r2SCAN molecular dynamics run on reconstructed amorphous Al2O3 with OH, then OH replaced by Cl at 5.4 per nm², recoil ejection of AlCl2 from the surface, AlCl2 launched as a whole with 23.68 eV along the outward normal, its Al having 2 bonds to surface O and lying 1.77 Å below the outermost atom, 1.11 nm² surface cell, T = 0 K, single trajectory (remark: a learned potential made the glass) finished: largest force drawing AlCl2 back toward the surface = 4.35 eV/Å, vertical displacement of AlCl2 at maximum force = 0.880 Å, polar angle of the AlCl2 flight direction upon escape from the surface = 13 degrees, surface-parallel component of the AlCl2 translational energy at escape = 0.50 eV, rotation-vibration kinetic energy of the AlCl2 fragment as it breaks free of the surface = 1.45 eV, slab kinetic energy as AlCl2 clears the surface = 1.67 eV